Computed values

Within PBEsol, a neutral vacancy on the potassium sublattice (11-fold site) in AuK₂AsS₄ (space group P2₁/m) (vs. pure elements, 32 atoms/cell) is found to have an E_f of 3.63 eV.

A neutral C interstitial in RuCu5 (space group C2/m) (30-atom cell, Ru-rich) was studied in MACE-MPA-0 (machine-learned potential), where its E_f equals 1.25 eV.

Within MACE-MPA-0 (machine-learned potential), a neutral Cu vacancy (14-fold site) in Pd5Cu5B2 (space group F-43m) (24-atom cell, from the pure elements) is found to have an E_f of 0.91 eV.

Neutral antisite tellurium on the hafnium sublattice (11-fold site) in PtHf₆Te₂ (space group P31m) (vs. pure elements, 27 atoms/cell) was studied in PET-OMat-S (machine-learned potential), where its E_f equals 0.49 eV.

Neutral antisite mercury on the tellurium sublattice (next to 1 Cd and 3 Hg) in HgCdSeTe (space group P3m1) (vs. pure elements, 32 atoms/cell) was studied in LDA (remark: doubtful: it includes the strain energy of another functional's geometry), where its E_f equals 2.58 eV.

Within HSE06, a neutral vacancy on the cadmium sublattice in Bi₂CdBa₂ (space group Cmc2₁) (vs. pure elements, 30 atoms/cell) (remark: doubtful: it includes the strain energy of another functional's geometry) is found to have an E_f of 2.06 eV.

A neutral Zn interstitial in KZnB3O6 (space group P-1) (44-atom cell, from the pure elements) was studied in LDA (remark: doubtful: it includes the strain energy of another functional's geometry), where its E_f equals 1.97 eV.

Within OFR2, a neutral Ca vacancy (site 1 of 3) in Ca5Mg4Al (space group P4/mmm) (40-atom cell, from the pure elements) (remark: doubtful: it includes the strain energy of another functional's geometry) is found to have an E_f of 1.40 eV.

A neutral Cd-on-La antisite in LaAgCdP2 (space group P3m1) (45-atom cell, from the pure elements) was studied in WC (remark: doubtful: it includes the strain energy of another functional's geometry), where its E_f equals 4.63 eV.

A neutral Ga-on-As antisite (site 3 of 4) in Ga3B5N4As4 (space group Cm) (32-atom cell, from the pure elements) was studied in AM05 (remark: doubtful: it includes the strain energy of another functional's geometry), where its E_f equals 0.94 eV.

A neutral vacancy on the chlorine sublattice (site 2 of 3) in MnCaCl₆ (space group C2) (vs. pure elements, 32 atoms/cell) was studied in LDA (remark: doubtful: it includes the strain energy of another functional's geometry), where its E_f equals 1.39 eV.

Within r²SCAN+rVV10, a neutral As-on-Al antisite (site 7 of 7) in InAl7P4As4 (space group Pm) (32-atom cell, from the pure elements) is found to have an E_f of 2.73 eV.

Within PET-OMAD-S+D3(BJ) (machine-learned potential), a neutral vacancy on the antimony sublattice (next to 2 S and 4 Te) in Sb₆S₂Te₇ (space group P-1) (vs. pure elements, 30 atoms/cell) is found to have an E_f of 0.90 eV.

Within PET-MAD-S 1.6 (machine-learned potential), neutral antisite zinc on the aluminum sublattice in AlZnY₂ (space group Amm2) (vs. pure elements, 24 atoms/cell) is found to have an E_f of 0.14 eV.

Within PBEsol, a neutral N vacancy (site 2 of 3) in Zr3Nb2MoN6 (space group P-6m2) (48-atom cell, from the pure elements) is found to have an E_f of 3.24 eV.

Within r2SCAN, neutral antisite germanium on the silicon sublattice in Ge₃Si₂C₃ (space group Fmm2) (vs. pure elements, 64 atoms/cell) (remark: doubtful: the cell isn't fully relaxed) is found to have an E_f of 0.86 eV.

A neutral tellurium self-interstitial in Ta₂ZrHfTe₈ (space group P-3m1) (vs. pure elements, 36 atoms/cell) was studied in HSE06+D3(BJ) (remark: doubtful: it includes the strain energy of another functional's geometry), where its E_f equals 0.61 eV.

Within PBEsol, a neutral vacancy on the zinc sublattice in AlZn₃Sc₂ (space group P6₃/mmc) (vs. pure elements, 36 atoms/cell) is found to have an E_f of 1.71 eV.

A neutral Ag vacancy in AgSn2InTe4 (space group P2/m) (32-atom cell, from the pure elements) was studied in r2SCAN, where its E_f equals 0.16 eV.

Within r²SCAN+rVV10, neutral antisite lithium on the manganese sublattice in MnScLi₂S₄ (space group P2/m) (vs. pure elements, 32 atoms/cell) (remark: doubtful: it includes the strain energy of another functional's geometry) is found to have an E_f of 0.22 eV.

Within r²SCAN+D3(BJ), a neutral Sc-on-Y antisite (site 2 of 2) in Y3Sc4N7 (space group R-3m) (42-atom cell, from the pure elements) is found to have an E_f of -0.45 eV.

Within PBEsol, neutral antisite titanium on the copper sublattice (next to 4 Co, 4 Cu and 6 Ti) in Cu₃CoTi₄ (space group I4mm) (vs. pure elements, 32 atoms/cell) is found to have an E_f of 0.76 eV.

Within r2SCAN, a neutral C interstitial in Hf12ZrAl3 (space group P4/mmm) (32-atom cell, from the pure elements) is found to have an E_f of -1.23 eV.

Within PBEsol, neutral antisite molybdenum on the palladium sublattice in Pd₁₂Mo (space group Im-3) (Pd-rich limit, 26-atom supercell) is found to have an E_f of -0.28 eV.